{"compound": "tin substituted for copper at the (112)[1-10] symmetrical tilt grain boundary in theta-CuAl2", "system": "substituting for Cu 1.5 Å from the boundary plane, one solute atom per 0.83 nm²", "method": "r²SCAN", "remark": "not checked against measurements", "segregation energy from substitutional solution in the CuAl2 bulk (negative when the solute is bound) [eV]": -0.23}
{"compound": "a shorted capacitor of wurtzite Al0.75Y0.25N (0001) between N-ended HfN(111) electrodes", "system": "8 cation planes thick, ordered alloy with zigzag chains of the rarer cation, rock-salt HfN strained to fit the film, abrupt single-domain model", "method": "r2SCAN+rVV10", "remark": "the same calculation in HSE06 missed its lab check; an electrode reconstructed", "Φn (P pointing away from the interface) [eV]": 2.45, "electron Schottky barrier height with polarization pointing toward the interface [eV]": 1.65, "hole Schottky barrier height with polarization pointing away from the interface [eV]": 0.88, "hole barrier height for polarization directed toward the interface [eV]": 1.68}
{"compound": "zinc-blende SiGe", "system": "Mn_i defect, an ordered alloy, charge 0, spin 3/2, about C3v symmetry, nucleus: Ge with 4 Si at 2.38 to 2.40 Å, 4.9 Å from the atom with the most spin", "method": "PBEsol on HSE06 geometries", "remark": "the ground state is unsure; the isotropic part lacks core polarization", "a_iso(⁷³Ge) [MHz]": -3.65, "uniaxial part (A∥ − A_iso)/2 of the Ge-73 hyperfine tensor [MHz]": -0.64}
{"compound": "romarchite (stannous oxide)", "system": "Y_Sn–K_Sn, charge 0", "method": "r²SCAN", "remark": "such values missed their lab check, which had only other elements", "Sn 3d XPS binding energy shift from the pristine host (initial-state approximation, one atom 3.1 Å away from the defect center) [eV]": -0.20, "Sn 3d XPS binding energy shift from the pristine host (initial-state approximation, one atom 3.2 Å away from the defect center) [eV]": -0.19, "Sn 3d XPS binding energy shift from the pristine host (initial-state approximation, one atom 3.3 Å away from the defect center) [eV]": -0.26, "Sn 3d XPS binding energy shift from the pristine host (initial-state approximation, one atom 3.9 Å away from the defect center) [eV]": 0.03, "initial-state Sn 3d ΔBE referenced to the defect-free host (1 atom, distance to defect center 4.2 Å, algebraic minimum over 2 nonequivalent sites at that distance) [eV]": -0.25, "initial-state Sn 3d core-level shift (CLS, binding-energy scale) from pristine bulk for one atom in the shell 4.2 Å from the defect center, higher in value of the shell's 2 site classes [eV]": -0.11}
{"compound": "HfB2", "space_group": "P6/mmm", "system": "Mg migration by the interstitial mechanism", "method": "PBEsol on r2SCAN geometries", "remark": "not checked against measurements; may not be converged with the cell's size", "solution energy at the highest saddle point, relative to bulk Mg [eV]": 13.67}
{"compound": "clean TiC(100) surface", "system": "ordered monolayer of the thiol C18H38S (R-SH → RS* + ½ H2, R = octadecyl)", "method": "optB88-vdW on rev-vdW-DF2 geometries", "remark": "this kind of calculation missed its lab check", "grafting density giving the lowest per-molecule energy (of 3.57, 4.29 and 5.36) [molecules/nm²]": 3.57}
{"compound": "amorphous oxide of In and Ga in the atomic ratio 3:1", "system": "O atom (bonded to 4 In; 2.84 Å from the defect) at interstitial H (charge -1; as a hydroxyl; nearest metals Ga at 2.4 Å, In at 2.6 Å, In at 2.7 Å, In at 2.8 Å and In at 2.9 Å)", "method": "r²SCAN", "remark": "not checked against measurements; a learned potential made the glass; metals trap two of the electrons, and in HSE06 such forms are almost never as stable as charge +1; includes a lasting rearrangement of the glass; without the cell's charged background, about 0.2 eV higher per unit of positive charge; with the core hole its sign may differ", "O 1s BE shift (initial state only) vs. mean O BE of the defect-free film [eV]": 0.11, "initial-state O 1s core-level binding energy shift relative to the same atom in the defect-free structure [eV]": -0.25}
{"compound": "amorphous In-Zn oxide (In:Zn = 1:2)", "system": "Zn atom (bonded to 4 O; 3.95 Å from the defect) at an O vacancy (charge +2; the missing O was bonded to 4 Zn; nearest metals Zn at 2.0 Å, Zn at 2.1 Å, Zn at 2.3 Å, Zn at 2.5 Å and Zn at 3.5 Å)", "method": "LAK on r2SCAN geometries", "remark": "such values missed their lab check; a learned potential made the glass; includes a lasting rearrangement of the glass", "C_Q(⁶⁷Zn) [MHz]": 22.5}